1. wurtzite GaN [P63mc], Ru on Ga's site, charge +2, spin 1/2, about Cs symmetry, nucleus: Ga with 4 N at 1.92 to 2.03 Å, 3.2 Å from the atom with the most spin, mean of 2 alike: DD-PBE0 on HSE06 geometries (remark: the isotropic part lacks core polarization) isotropic ⁶⁹Ga hyperfine coupling a 7.29 MHz, axial ⁶⁹Ga hyperfine coupling b (A∥ = a + 2b) 2.01 MHz
2. beta-Ga2O3 [#12], complex of indium substituting for gallium and zinc substituting for gallium (In_Ga–Zn_Ga), charge 0, spin 1/2, on the Ga site with 4 O at a mean 1.84 Å and the Ga site with 6 O at a mean 2.00 Å, about Cs symmetry, nucleus: Ga with 6 O at 1.92 to 2.08 Å, 2.05 Å from the atom with the most spin, mean of 2 alike: DD-PBE0 on HSE06 geometries (remark: the isotropic part lacks core polarization) isotropic ⁶⁹Ga hyperfine coupling a -50.4 MHz, axial ⁶⁹Ga hyperfine coupling b (A∥ = a + 2b) -0.64 MHz